Task: estimate the rVV10 result for Bi2Y2Te3S3 (Pm, #6).
Answer: mean atomic volume 30.9 Å³/atom

Q: What does SevenNet-0 (machine-learned potential) give for SrCaZn4Al4N8 (P1)?
A: The wavenumber of the lowest-lying optical phonon at the Brillouin zone centre (negative if imaginary) is 85.69 cm^-1.

Task: estimate the LDA result for the barium niobium oxide BaNb3O8 (C2/m, #12).
Answer: DOS within ~0.4 eV of E_F 0.437 states/eV per atom

Q: What does r2SCAN give for intermetallic Sr4AuZn3 (Pmm2, #25) (-3% biaxial (001) strain at constant perpendicular cell length)?
A: The average nearest-neighbor distance ⟨d_NN⟩ is 2.948 Å, the minimum first-shell coordination distance d_min of Au is 2.666 Å and the largest Au–ligand distance in the first coordination shell is 2.666 Å.

Task: estimate the LDA result for Y2O2Te (I4/mmm, #139) (+2% biaxial strain parallel to (110)).
Answer: hole effective mass m_h* harmonically averaged over directions 0.427 m_0

Task: estimate the MACE-MPA-0 (machine-learned potential) result for Ba2Pd2TeSeO12 (C2, #5).
Answer: Voigt–Reuss–Hill shear modulus 36.81 GPa, VRH Young's modulus 96.77 GPa, VRH Poisson's ratio 0.315, longitudinal wave velocity of the polycrystalline aggregate 5.060 km/s, transverse sound velocity v_t of the polycrystalline aggregate 2.632 km/s and Θ_D (elastic) 352.6 K

Q: What does SevenNet-l3i5 (machine-learned potential) give for intermetallic MnCo7 (Fm-3m, #225)?
A: The mean atomic volume is 10.4 Å³/atom.

Q: What does LDA give for the magnesium yttrium zinc silicide Mg3Y3ZnSi2 (P-62m, #189)?
A: The mean atomic volume is 20.3 Å³/atom.

Q: What does r2SCAN give for intermetallic Ca3NbAu4 (P4/mmm, #123)?
A: The K_0 is 73 GPa.

Q: What does r2SCAN give for Ag4Al3GaTe8 (Cm) (-4.5% uniaxial strain along [001])?
A: The mean atomic volume is 30.5 Å³/atom.

Task: estimate the PBEsol result for the strontium lanthanum niobium oxide Sr2LaNbO6 (C2/m, #12) (remark: doubtful).
Answer: electron effective mass 0.87 m_0

Task: estimate the AM05 result for C40 TaSi2.
Answer: DOS within ~0.2 eV of E_F 0.368 states/eV per atom